[DFT (PBE)] orthorhombic Rb2MnS2 in Ibam (remark: not the ground state): magnetization M = 1.00 μB/atom
[r2SCAN meta-GGA] L21 MnRu2Si, (001) in-plane biaxial strain of +1.5%: magnetization M = 0.77 μB/atom
[HSE06 hybrid DFT] monoclinic H4CoO2BrCl in Cm, AFM stacking of FM (010) layers: magnetization M = 0.00 μB/atom
[DFT (PBE)] orthorhombic Mn2Fe5Ni in Amm2: magnetization M = 1.64 μB/atom
[DFT (PBEsol)] tetragonal KCrF3 in I4/mcm: magnetization M = 0.80 μB/atom
[PBE+D3(BJ)] hexagonal Mo3ReS8 in P-6m2, (0001) in-plane biaxial strain of +3%: magnetization M = 0.04 μB/atom
[r2SCAN+rVV10] orthorhombic Pt7FeNi8 in Fmmm: magnetization M = 0.79 μB/atom
[SCAN] rhombohedral Eu2InAl3 in R-3m: magnetization M = 2.39 μB/atom
[DFT (PBE)] PdNi2 in C2/c, +1.6% biaxial strain in the (010) plane: magnetization M = 0.57 μB/atom
[PBE+U] cubic EuIrP in P213: magnetization M = 2.33 μB/atom
[DFT-LDA] CrOCl, sheet: magnetization M = 1.00 μB/atom
[r2SCAN meta-GGA] hexagonal LaFe3Si2 in P6/mmm, ferromagnetically ordered: magnetization M = 0.89 μB/atom
[revTPSS] CuMnSb in I-4m2: magnetization M = 0.00 μB/atom
[DFT (PBE)] cubic Ti6GaPb in Pm-3: magnetization M = 0.07 μB/atom
[DFT (PBE)] monoclinic SrFeCu9P4 in C2/m: magnetization M = 0.09 μB/atom
[DFT (PBEsol)] tetragonal SrCaRu2O6 in I-42m, (001) in-plane biaxial strain of -1.6%: magnetization M = 0.33 μB/atom
[DFT (PBE)] monoclinic CuNi2O3 in C2/m, -2.4% uniaxial strain parallel to [001]: magnetization M = 0.06 μB/atom
[DFT (PBE)] orthorhombic Ca2Fe7P4 in Pmn21: magnetization M = 0.60 μB/atom
[DFT-LDA] tetragonal ScTiAl2O6 in I-42m, 5 GPa: magnetization M = 0.09 μB/atom
[DFT (PBE)] La3Ni4Si4 in Immm: magnetization M = 0.00 μB/atom
[DFT (PBEsol)] rhombohedral Co2PtNi2 in R3m, (0001) in-plane biaxial strain of +2.4%: magnetization M = 1.01 μB/atom
[r2SCAN meta-GGA] Ca3Fe2TiO8 in P21: magnetization M = 0.00 μB/atom
[DFT (PBE)] orthorhombic SrV2Rh2 in Fddd: magnetization M = 0.00 μB/atom
[DFT (PBEsol)] cubic TiCo in Pm-3m, ε_biax = +1.5% in the (001) plane, all other strains zero: magnetization M = 0.40 μB/atom
[PBE+D3(BJ)] Mo2VSnS8 in P-6m2: magnetization M = 0.06 μB/atom
[DFT (PBEsol)] rhombohedral Mn2STe in R-3m, -2.4% uniaxial strain parallel to [0001]: magnetization M = 0.00 μB/atom
[vdW-DF-cx] orthorhombic HfV3O8 in Pmm2: magnetization M = 0.25 μB/atom
[DFT (PBEsol)] tetragonal GdRu4Ga8 in I4/mmm, (001) in-plane biaxial strain of +1.5%: magnetization M = 0.51 μB/atom
[LDA (VWN)] Co3Te4 in Fd-3m: magnetization M = 0.00 μB/atom
[DFT (PBEsol)] tetragonal Ba2FeNbO6 in P4/mmm: magnetization M = 0.39 μB/atom
[r2SCAN meta-GGA] PbCrO4 in P21/c: magnetization M = 0.00 μB/atom
[PBE+U] hexagonal Rb3MgMn2F9 in P63/mmc: magnetization M = 0.00 μB/atom